substitutional In on an Hf site near the amorphous HfO2/amorphous In2O3 interface, layer: amorphous HfO2, distance from interface 1: 2.2 Å, bonded atoms: 6 O by DFT-HSE06 (remark: one site in one model; shallow levels aren't counted) => equilibrium charge state for EF = E_VBM of a-In2O3 1 e, equilibrium charge state at EF = EC in a-In2O3 -1 e